Relaxed structures from a DFT study of a C vacancy near the interface of SiO2 on 4H-SiC(1-100)

They can include metastable forms and reference structures, such as a clean host or a free molecule. Learned potentials proposed many of the starting structures, and made any amorphous part.

A periodic cell (C79H4O69Si112, charge -2), relaxed in r2SCAN:
264
Lattice="12.3112 0 0 0 10.0772 0 -0.1149 0.7693 25.09" pbc="T T T"
Si 7.656 5.209 0.205
Si 4.543 5.282 0.181
C 7.785 7.124 0.187
C 1.5 7.18 0.235
C 4.601 7.19 0.155
H 3.04 10.034 0.197
Si 1.472 5.296 0.317
Si 10.723 5.21 0.371
C 10.713 7.115 0.37
Si 6.187 7.788 1.026
Si 6.124 2.675 1.144
Si 3.033 2.786 1.136
C 9.157 4.481 1.1
C 6.091 4.577 1.053
Si 3.06 7.769 1.132
Si 9.224 8.32 1.087
Si 9.188 2.579 1.226
Si 12.277 2.642 1.169
C 12.289 4.546 1.174
C 3.038 4.679 1.183
Si 12.274 7.78 1.164
C -0.001 9.649 1.19
C 3.048 9.632 1.22
C 6.108 9.661 1.154
Si 1.51 0.202 2.043
Si 4.596 0.207 2.02
C 1.532 2.098 2.039
C 4.557 2.108 2.01
C 7.634 2.037 2.087
C 10.751 2.032 2.088
Si 7.678 10.137 2.084
Si 10.724 10.135 2.096
C 6.157 7.125 2.846
Si 6.123 5.227 2.865
Si 12.279 5.214 2.941
Si 3.05 5.257 2.946
Si 9.184 5.264 2.864
C 3.058 7.142 2.924
C 12.289 7.114 2.939
C 9.215 7.176 2.915
Si 1.514 2.713 3.815
Si 4.58 2.715 3.795
Si 7.658 2.696 3.815
Si 10.742 2.694 3.82
C 1.514 4.604 3.845
C 4.591 4.607 3.807
C 7.657 4.6 3.79
C 10.723 4.598 3.806
Si 7.691 7.745 3.79
Si 10.732 7.742 3.82
Si 1.511 7.756 3.815
Si 4.618 7.76 3.771
C 1.509 9.643 3.836
C 4.598 9.647 3.817
C 7.648 9.619 3.91
C 10.769 9.617 3.919
Si 3.054 0.187 4.698
Si 6.127 0.191 4.718
Si 9.208 0.174 4.728
Si 12.288 0.19 4.735
C 3.049 2.087 4.707
C 6.114 2.087 4.704
C 9.204 2.076 4.725
C 12.288 2.089 4.723
Si 1.506 5.231 5.61
Si 4.594 5.232 5.576
Si 7.666 5.229 5.567
Si 10.735 5.228 5.58
C 1.514 7.125 5.614
C 4.602 7.127 5.577
C 7.668 7.115 5.597
C 10.753 7.113 5.619
Si 3.046 2.708 6.47
Si 6.126 2.707 6.457
Si 9.211 2.703 6.483
Si 12.278 2.71 6.482
C 3.055 4.599 6.501
C 6.124 4.594 6.469
C 9.207 4.592 6.485
C 12.27 4.598 6.503
Si -0.031 7.745 6.499
Si 3.062 7.746 6.476
Si 6.14 7.747 6.469
Si 9.21 7.741 6.481
C -0.016 9.632 6.526
C 3.05 9.634 6.494
C 6.122 9.634 6.507
C 9.215 9.631 6.521
C 4.589 2.08 7.34
C 1.5 2.082 7.371
C 7.665 2.079 7.363
C 10.752 2.088 7.406
Si 1.512 10.262 7.384
Si 4.589 10.26 7.364
Si 7.672 10.261 7.371
Si 10.754 10.264 7.396
Si 6.126 5.226 8.229
Si 3.056 5.225 8.279
Si 9.21 5.228 8.255
Si 12.262 5.227 8.277
C -0.034 7.119 8.3
C 3.064 7.119 8.279
C 6.144 7.117 8.255
C 9.213 7.12 8.277
Si 1.49 2.698 9.13
Si 4.595 2.705 9.083
Si 7.665 2.706 9.12
C 7.657 4.594 9.105
Si 4.623 7.733 9.145
C 4.594 9.617 9.142
Si 10.752 2.712 9.184
C 1.491 4.589 9.159
C 4.61 4.594 9.176
C 10.729 4.604 9.218
Si 1.516 7.744 9.157
Si 7.677 7.747 9.152
Si 10.732 7.748 9.184
C 1.507 9.63 9.176
C 7.681 9.633 9.159
C 10.759 9.637 9.19
C 3.054 2.048 9.928
C 6.111 2.07 9.971
C 9.197 2.078 10.032
Si 3.062 10.227 10.021
Si 6.13 10.262 10.001
C -0.013 2.098 10.121
Si -0.021 10.27 10.09
Si 9.218 10.272 10.051
Si 7.65 5.233 10.845
Si 1.485 5.235 10.92
C 1.521 7.126 10.946
C 4.665 7.112 10.942
C 7.682 7.132 10.949
Si 4.649 5.219 10.982
Si 10.719 5.257 11.018
C 10.714 7.149 11.005
Si 3.037 2.698 11.619
Si 6.07 2.674 11.717
Si 9.21 2.684 11.797
C 3.035 4.586 11.756
C 9.123 4.561 11.783
Si 3.112 7.696 11.785
Si -0.029 7.762 11.818
Si 6.175 7.799 11.838
C 3.076 9.567 11.814
C 6.139 9.674 11.777
Si -0.015 2.752 11.931
C 6.209 4.548 11.867
C -0.045 4.648 11.938
Si 9.178 7.814 11.882
C -0.018 9.625 11.898
C 9.222 9.692 11.851
C 4.518 2.089 12.604
C 7.605 2.115 12.641
C 1.612 2.048 12.659
C 10.735 2.086 12.727
Si 1.568 10.221 12.698
Si 4.594 10.275 12.665
Si 7.651 10.326 12.682
Si 10.762 10.29 12.799
O 8.7 4.941 13.159
O 3.281 6.925 13.246
O 12.241 7.104 13.327
Si 7.155 4.446 13.524
Si 2.989 5.332 13.457
O 6.384 7.493 13.474
O 8.977 7.561 13.521
Si 0.081 5.504 13.619
H 10.665 2.478 13.751
O 7.312 2.835 13.898
O 2.122 2.519 13.965
Si 3.766 2.773 14.132
H 4.631 9.826 14.073
O 1.562 5.244 14.206
O 1.718 9.724 14.238
O 7.612 9.719 14.203
O 4.002 4.401 14.339
Si 7.658 8.088 14.345
O 10.823 9.83 14.38
O 11.384 5.089 14.814
O 6.648 5.118 14.871
O 4.199 2.077 15.501
Si 1.76 9 15.676
O 2.795 7.743 15.75
O 7.651 7.806 15.94
Si 11.185 9.406 15.904
O 0.236 8.516 15.975
Si 11.333 4.676 16.377
Si 6.111 5.162 16.389
O 11.024 3.087 16.456
O 5.081 6.415 16.457
O 9.956 8.66 16.608
O 11.511 0.608 16.82
Si 3.992 7.531 16.839
O 2.279 10.096 16.766
Si 4.193 2.841 16.929
O 5.482 3.788 16.968
O 2.952 3.863 17.102
O 0.446 4.925 17.148
O 10.12 5.443 17.099
O 4.627 9.033 17.095
O 7.421 5.266 17.28
Si 8.505 8.344 17.252
Si 11.698 2.031 17.485
O 0.942 2.418 17.71
Si 3.588 10.148 17.737
O 4.169 1.574 17.946
Si 1.53 3.924 17.853
Si 8.798 5.523 18.036
O 7.775 9.633 17.962
O 3.262 7.104 18.222
O 8.678 7.135 18.355
O 11.038 2.163 18.941
O 8.893 4.348 19.161
O 3.192 9.587 19.203
O 1.808 4.326 19.386
Si 8.028 10.192 19.51
Si 3.346 8.005 19.577
O 9.607 9.79 19.597
O 7.893 1.776 19.782
O 4.834 7.769 20.14
Si 8.555 3.238 20.343
O 11.709 8.148 20.319
O 2.09 7.582 20.465
O 7.023 9.298 20.465
Si 11.284 2.151 20.551
Si 10.68 9.356 20.737
Si 1.209 4.337 20.897
O 0.205 3.075 21.022
O 11.554 10.701 21.015
O 9.906 2.778 21.11
O 0.389 5.733 21.063
Si 0.613 7.343 21.081
Si 6.118 8.057 21.092
O 6.922 6.655 21.242
O 7.769 4.17 21.436
O 9.666 8.94 21.903
O 2.445 4.143 21.95
Si 7.807 5.641 22.182
O 9.258 6.402 22.293
O 5.479 8.355 22.527
O 0.617 7.923 22.564
Si 9.382 7.862 23.06
O 2.938 8.928 23.086
Si 2.749 4.509 23.51
Si 4.464 8.934 23.63
O 7.337 5.455 23.725
Si 1.415 8.799 23.657
O 0.823 10.325 23.688
O 4.918 10.506 23.743
O 7.582 0.829 23.766
O 10.566 0.847 23.796
O 4.101 5.415 23.753
O 7.962 8.143 23.821
O 1.459 5.422 23.901
O 10.673 8.088 24.004
H 10.702 5.546 24.053
Si 6.169 1.105 24.546
Si 9.072 0.817 24.565
Si 11.995 1.039 24.561
O 2.861 3.259 24.573
O 5.971 2.723 24.746
O -0.089 2.667 24.769
O 9.063 2.45 24.963

A periodic cell (C79H4O69Si112, charge +1, net moment 1 μB), relaxed in r2SCAN:
264
Lattice="12.3112 0 0 0 10.0772 0 -0.1149 0.7693 25.09" pbc="T T T"
Si 7.581 5.122 0.207
Si 4.511 5.249 0.196
C 1.466 7.149 0.231
C 4.59 7.164 0.183
H 3.011 9.987 0.166
Si 10.717 5.071 0.306
Si 1.458 5.255 0.303
C 10.765 6.99 0.38
C 7.643 6.957 0.514
Si 3.001 2.754 1.109
C 9.13 4.411 1.059
C 6.044 4.536 1.086
Si 3.03 7.723 1.137
Si 6.104 7.735 1.132
C 6.219 9.627 1.093
C 12.148 9.589 1.143
Si 9.148 2.53 1.181
Si 12.273 2.609 1.155
Si 6.053 2.665 1.163
C 12.267 4.495 1.161
C 3.007 4.644 1.19
Si 9.191 7.654 1.177
Si 12.279 7.71 1.213
C 3.02 9.595 1.192
Si 1.464 0.164 2.037
Si 4.578 0.179 2.017
C 1.5 2.05 2.026
C 4.518 2.066 2.016
Si 10.7 0.126 2.137
Si 7.635 0.152 2.135
C 7.609 2.025 2.082
C 10.704 2.006 2.065
Si 9.162 5.128 2.886
Si 6.078 5.186 2.897
Si 12.264 5.159 2.945
C 3.03 7.104 2.928
C 6.096 7.091 2.92
C 9.207 7.051 2.942
Si 3.021 5.215 2.956
C 12.28 7.063 2.963
Si 1.49 2.671 3.82
Si 4.543 2.677 3.812
Si 7.633 2.667 3.846
Si 10.713 2.656 3.839
C 10.706 4.542 3.804
C 1.487 4.558 3.842
C 4.559 4.565 3.818
C 7.627 4.553 3.795
Si 1.499 7.708 3.844
Si 4.565 7.719 3.821
Si 7.646 7.677 3.827
C 1.471 9.6 3.812
C 4.58 9.609 3.796
Si 10.737 7.672 3.854
C 7.659 9.568 3.855
C 10.707 9.563 3.866
Si 12.264 0.149 4.732
Si 3.025 0.156 4.698
Si 6.099 0.153 4.718
C 3.017 2.048 4.705
C 6.091 2.044 4.696
C 9.179 2.037 4.725
C 12.256 2.042 4.707
Si 9.184 10.219 4.759
Si 1.486 5.192 5.624
Si 4.565 5.195 5.598
Si 7.645 5.188 5.593
Si 10.716 5.183 5.601
C 1.496 7.088 5.62
C 4.572 7.092 5.596
C 7.656 7.079 5.599
C 10.729 7.073 5.619
Si 3.021 2.675 6.483
Si 6.105 2.673 6.471
Si 9.191 2.671 6.507
Si 12.255 2.674 6.492
C 3.031 4.565 6.502
C 6.104 4.561 6.467
C 9.187 4.559 6.486
C 12.248 4.562 6.498
Si 3.038 7.711 6.504
Si 6.116 7.711 6.487
Si 9.192 7.706 6.507
Si 12.263 7.707 6.516
C 3.028 9.601 6.476
C 6.116 9.599 6.484
C 9.195 9.595 6.516
C 12.26 9.597 6.5
C 4.568 2.049 7.333
C 7.645 2.049 7.361
C 1.475 2.051 7.363
C 10.732 2.057 7.404
Si 1.488 10.235 7.382
Si 4.57 10.231 7.362
Si 7.653 10.233 7.387
Si 10.734 10.236 7.41
Si 6.108 5.197 8.244
Si 3.038 5.197 8.293
Si 9.194 5.2 8.274
Si 12.246 5.199 8.29
C 3.047 7.092 8.283
C 6.132 7.09 8.255
C 9.197 7.093 8.28
C 12.258 7.092 8.297
Si 1.47 2.675 9.138
Si 4.578 2.681 9.091
Si 7.649 2.682 9.134
C 7.641 4.57 9.104
C 4.582 9.592 9.127
Si 10.738 2.689 9.2
C 1.474 4.564 9.155
C 4.594 4.57 9.173
C 10.714 4.58 9.216
Si 1.5 7.72 9.165
Si 4.609 7.708 9.158
Si 7.662 7.723 9.17
Si 10.717 7.723 9.2
C 1.486 9.607 9.159
C 7.666 9.607 9.156
C 10.743 9.613 9.185
C 3.036 2.026 9.92
C 6.096 2.048 9.966
C 9.182 2.055 10.03
Si 3.046 10.206 10.017
Si 6.114 10.241 10.007
C -0.028 2.079 10.12
Si 9.204 10.25 10.062
Si -0.036 10.253 10.096
Si 1.473 5.218 10.926
Si 7.638 5.215 10.855
C 1.509 7.109 10.937
C 4.656 7.094 10.944
Si 4.639 5.201 10.993
Si 10.711 5.239 11.028
C 7.671 7.113 10.955
C 10.702 7.132 11.009
Si 3.025 2.682 11.62
Si 6.059 2.66 11.721
Si 9.201 2.668 11.803
C 9.116 4.543 11.775
C 3.023 4.572 11.75
Si 3.099 7.681 11.787
Si -0.035 7.755 11.815
C 3.064 9.552 11.798
C 6.128 9.657 11.774
Si -0.022 2.741 11.946
C 6.199 4.533 11.867
C -0.053 4.637 11.936
Si 6.165 7.784 11.855
Si 9.166 7.799 11.9
C -0.029 9.615 11.889
C 9.212 9.676 11.853
C 4.508 2.072 12.588
C 7.595 2.103 12.637
C 1.607 2.033 12.666
C 10.725 2.076 12.727
Si 1.561 10.205 12.698
Si 4.581 10.26 12.661
Si 7.638 10.316 12.684
Si 10.755 10.281 12.806
O 8.699 4.932 13.145
O 3.265 6.915 13.245
O -0.053 7.109 13.319
Si 7.159 4.436 13.532
Si 2.983 5.319 13.46
O 6.377 7.491 13.488
O 8.963 7.555 13.536
Si 0.081 5.511 13.617
H 10.65 2.467 13.751
O 7.304 2.823 13.891
O 2.132 2.499 13.966
Si 3.778 2.763 14.125
H 4.61 9.806 14.066
O 1.556 5.221 14.203
O 1.721 9.682 14.22
O 7.6 9.722 14.203
O 4.018 4.393 14.314
Si 7.648 8.094 14.367
O 10.829 9.834 14.384
O 11.36 5.144 14.795
O 6.692 5.125 14.881
O 4.261 2.083 15.482
Si 1.763 9.005 15.683
O 2.79 7.743 15.8
Si 11.194 9.439 15.918
O 7.65 7.855 15.972
O 0.237 8.542 15.998
O 11.05 3.133 16.387
Si 11.341 4.727 16.354
Si 6.141 5.195 16.395
O 5.12 6.457 16.419
O 9.958 8.714 16.631
O 2.289 10.141 16.727
O 11.517 0.651 16.827
Si 4.041 7.567 16.833
Si 4.222 2.876 16.895
O 5.504 3.827 16.974
O 2.965 3.891 16.993
O 0.461 4.971 17.118
O 10.139 5.487 17.101
O 4.645 9.088 17.062
O 7.438 5.307 17.309
Si 8.513 8.399 17.275
Si 11.717 2.098 17.431
O 0.96 2.466 17.692
Si 3.598 10.203 17.692
Si 1.569 3.97 17.779
O 4.17 1.627 17.931
Si 8.824 5.584 18.035
O 7.813 9.69 18.034
O 3.418 7.13 18.271
O 8.699 7.19 18.378
O 11.034 2.314 18.88
O 8.95 4.437 19.195
O 3.198 9.643 19.163
O 1.92 4.387 19.303
Si 8.149 10.292 19.539
Si 3.475 8.097 19.568
O 9.737 9.89 19.571
O 8.002 1.871 19.858
O 11.989 8.272 20.084
O 4.967 8.005 20.169
Si 8.683 3.345 20.382
Si 11.392 2.266 20.457
O 2.309 7.614 20.549
Si 10.966 9.465 20.529
O 7.227 9.406 20.603
O 11.792 0.743 20.845
Si 1.312 4.424 20.795
O 0.284 3.197 20.957
O 0.491 5.821 20.958
Si 0.77 7.416 20.968
O 10.025 2.815 21.139
Si 6.238 8.192 21.124
O 6.989 6.749 21.235
O 8.033 4.349 21.544
O 10.162 8.986 21.822
O 2.508 4.207 21.903
Si 7.825 5.811 22.257
O 0.624 7.971 22.47
O 5.636 8.416 22.623
O 9.045 6.838 22.737
Si 9.673 8.274 23.125
O 2.953 8.87 23.119
O 7.419 1.138 23.469
Si 2.749 4.512 23.47
O 10.562 0.963 23.642
Si 1.403 8.766 23.625
Si 4.481 8.908 23.641
O 7.209 5.48 23.73
O 0.819 10.305 23.704
O 4.093 5.418 23.768
O 4.83 10.512 23.788
O 1.448 5.408 23.885
Si 8.964 0.977 24.01
H 10.699 5.457 23.978
O 8.803 9.36 24.036
O 10.955 8.091 24.104
Si 11.966 1.034 24.497
Si 6.102 1.167 24.461
O 2.84 3.255 24.547
O 12.195 2.641 24.761
O 5.886 2.752 24.761
O 8.988 2.344 24.93

A periodic cell (C79H4O69Si112), relaxed in r2SCAN:
264
Lattice="12.3112 0 0 0 10.0772 0 -0.1149 0.7693 25.09" pbc="T T T"
Si 7.576 5.177 0.197
Si 4.514 5.258 0.204
C 1.455 7.157 0.24
C 4.592 7.167 0.196
H 3.011 9.988 0.173
Si 10.714 5.06 0.309
Si 1.453 5.263 0.311
C 7.63 6.953 0.427
C 10.745 6.981 0.383
Si 3 2.757 1.12
C 9.129 4.418 1.062
C 6.037 4.542 1.083
Si 3.033 7.728 1.14
Si 6.162 7.708 1.117
C 6.241 9.625 1.103
C 12.115 9.599 1.146
Si 9.147 2.542 1.167
Si 12.267 2.614 1.169
Si 6.048 2.679 1.167
C 12.268 4.499 1.169
C 3.002 4.649 1.194
Si 9.121 7.47 1.173
Si 12.252 7.719 1.21
C 3.017 9.601 1.2
Si 1.449 0.165 2.034
Si 4.596 0.176 2.016
C 1.497 2.053 2.035
C 4.515 2.068 2.027
Si 10.629 0.136 2.127
Si 7.688 0.156 2.122
C 7.609 2.038 2.076
C 10.7 2.021 2.071
Si 9.154 5.125 2.886
Si 6.077 5.205 2.885
Si 12.256 5.166 2.947
C 3.024 7.11 2.936
C 6.08 7.104 2.936
Si 3.018 5.221 2.958
C 9.207 7.05 2.971
C 12.27 7.07 2.966
Si 1.485 2.676 3.823
Si 4.54 2.682 3.812
Si 7.629 2.671 3.835
Si 10.708 2.662 3.837
C 10.702 4.547 3.813
C 1.481 4.564 3.848
C 4.556 4.571 3.822
C 7.619 4.557 3.798
Si 1.492 7.714 3.84
Si 4.563 7.724 3.825
Si 7.633 7.683 3.825
C 1.464 9.604 3.816
C 4.575 9.614 3.804
Si 10.73 7.684 3.856
C 7.656 9.575 3.862
C 10.701 9.573 3.871
Si 3.021 0.16 4.694
Si 6.1 0.155 4.712
Si 12.253 0.153 4.727
C 6.089 2.048 4.698
C 9.173 2.041 4.729
C 12.251 2.047 4.713
C 3.013 2.053 4.712
Si 9.178 10.22 4.76
Si 1.481 5.197 5.623
Si 4.561 5.201 5.595
Si 7.64 5.193 5.588
Si 10.712 5.189 5.6
C 1.489 7.093 5.625
C 4.563 7.097 5.608
C 7.65 7.084 5.607
C 10.726 7.08 5.628
Si 3.016 2.679 6.482
Si 6.101 2.676 6.466
Si 9.185 2.675 6.502
Si 12.25 2.678 6.49
C 3.027 4.569 6.507
C 6.099 4.564 6.471
C 9.182 4.563 6.49
C 12.244 4.566 6.504
Si 3.032 7.715 6.505
Si 6.111 7.715 6.487
Si 9.187 7.71 6.507
Si 12.258 7.712 6.517
C 3.022 9.606 6.48
C 6.111 9.603 6.488
C 9.19 9.599 6.524
C 12.255 9.601 6.504
C 4.565 2.053 7.336
C 1.47 2.054 7.368
C 7.641 2.052 7.364
C 10.727 2.061 7.408
Si 1.483 10.238 7.38
Si 4.566 10.234 7.359
Si 7.648 10.236 7.386
Si 10.729 10.239 7.41
Si 6.105 5.2 8.241
Si 3.033 5.201 8.292
Si 9.19 5.203 8.272
Si 12.242 5.202 8.289
C 3.041 7.096 8.29
C 6.128 7.093 8.26
C 9.193 7.096 8.286
C 12.255 7.095 8.303
Si 1.466 2.677 9.137
Si 4.574 2.683 9.089
Si 7.645 2.685 9.132
C 7.638 4.572 9.107
C 4.578 9.595 9.13
Si 10.733 2.692 9.198
C 1.47 4.567 9.159
C 4.591 4.573 9.176
C 10.71 4.583 9.22
Si 1.495 7.723 9.167
Si 4.605 7.71 9.158
Si 7.658 7.725 9.17
Si 10.713 7.726 9.2
C 1.482 9.61 9.163
C 7.662 9.61 9.161
C 10.739 9.615 9.19
C 3.032 2.028 9.922
C 6.092 2.05 9.969
C 9.178 2.058 10.033
Si 3.042 10.208 10.015
Si 6.11 10.243 10.007
C -0.032 2.081 10.124
Si -0.04 10.255 10.096
Si 9.2 10.252 10.062
Si 1.47 5.22 10.925
Si 7.635 5.217 10.854
C 1.505 7.111 10.943
C 4.653 7.097 10.948
Si 4.636 5.203 10.991
Si 10.707 5.241 11.027
C 7.668 7.115 10.959
C 10.698 7.134 11.013
Si 3.022 2.684 11.619
Si 6.056 2.662 11.72
Si 9.197 2.67 11.802
C 9.113 4.545 11.778
C 3.02 4.573 11.752
Si 3.096 7.683 11.788
Si -0.039 7.755 11.818
C 3.061 9.553 11.8
C 6.125 9.658 11.777
Si -0.026 2.742 11.945
C 6.196 4.535 11.87
C -0.056 4.638 11.938
Si 6.163 7.785 11.857
Si 9.163 7.8 11.901
C -0.032 9.616 11.894
C 9.209 9.678 11.857
C 4.505 2.074 12.589
C 7.592 2.104 12.64
C 1.604 2.035 12.667
C 10.721 2.077 12.729
Si 1.559 10.207 12.698
Si 4.577 10.262 12.661
Si 7.635 10.317 12.687
Si 10.752 10.282 12.809
O 8.696 4.933 13.149
O 3.263 6.916 13.248
O -0.059 7.108 13.323
Si 7.155 4.437 13.531
Si 2.981 5.321 13.459
O 6.375 7.493 13.492
O 8.963 7.557 13.54
Si 0.08 5.509 13.615
H 10.647 2.469 13.754
O 7.301 2.824 13.894
O 2.129 2.501 13.968
Si 3.774 2.764 14.124
H 4.606 9.81 14.068
O 1.555 5.223 14.204
O 1.722 9.689 14.223
O 7.598 9.722 14.207
O 4.014 4.394 14.316
Si 7.648 8.094 14.37
O 10.829 9.837 14.389
O 11.364 5.134 14.796
O 6.689 5.124 14.882
O 4.258 2.082 15.48
Si 1.767 9.004 15.682
O 2.794 7.742 15.793
Si 11.198 9.431 15.919
O 7.655 7.85 15.975
O 0.242 8.536 15.993
O 11.061 3.116 16.382
Si 11.346 4.711 16.353
Si 6.141 5.191 16.396
O 5.12 6.453 16.421
O 9.969 8.692 16.628
O 2.29 10.135 16.732
O 11.518 0.638 16.837
Si 4.04 7.565 16.832
Si 4.221 2.871 16.895
O 5.503 3.822 16.972
O 2.966 3.888 16.994
O 0.461 4.958 17.123
O 10.137 5.466 17.093
O 4.646 9.085 17.058
O 7.438 5.3 17.309
Si 8.526 8.379 17.28
Si 11.724 2.086 17.437
O 0.968 2.454 17.689
Si 3.599 10.196 17.698
Si 1.572 3.959 17.787
O 4.17 1.622 17.929
Si 8.828 5.56 18.037
O 7.839 9.668 18.046
O 3.41 7.131 18.265
O 8.713 7.167 18.378
O 11.045 2.315 18.882
O 8.955 4.401 19.179
O 3.205 9.634 19.167
O 1.929 4.372 19.308
Si 3.509 8.089 19.57
O 9.777 9.877 19.577
Si 8.184 10.26 19.557
O 8.016 1.839 19.857
O 12.114 8.31 20.019
O 5.024 8.006 20.101
Si 8.68 3.321 20.382
Si 11.399 2.264 20.464
Si 11.036 9.445 20.505
O 2.383 7.591 20.586
O 7.274 9.365 20.617
O 11.822 0.746 20.836
Si 1.319 4.432 20.804
O 0.517 5.841 20.94
O 0.276 3.217 20.958
Si 0.824 7.432 20.966
O 10.025 2.798 21.139
Si 6.25 8.167 21.126
O 6.955 6.705 21.249
O 8.016 4.322 21.518
O 10.301 8.839 21.765
O 2.507 4.208 21.913
Si 7.817 5.777 22.27
O 0.646 7.982 22.463
O 5.588 8.415 22.584
O 9.044 6.81 22.678
Si 9.66 8.257 23.075
O 2.953 8.888 23.14
O 7.402 1.228 23.466
Si 2.748 4.519 23.485
O 10.584 1.006 23.605
Si 1.404 8.777 23.638
O 7.239 5.4 23.736
Si 4.486 8.908 23.658
O 0.816 10.313 23.715
O 4.088 5.425 23.773
O 8.791 9.437 23.792
O 4.844 10.508 23.797
Si 8.967 1.01 23.943
O 1.443 5.416 23.89
H 10.702 5.447 23.98
O 10.906 8.081 24.103
Si 11.957 1.048 24.5
Si 6.107 1.177 24.477
O 2.833 3.26 24.556
O -0.106 2.652 24.773
O 5.844 2.756 24.776
O 9.017 2.358 24.913
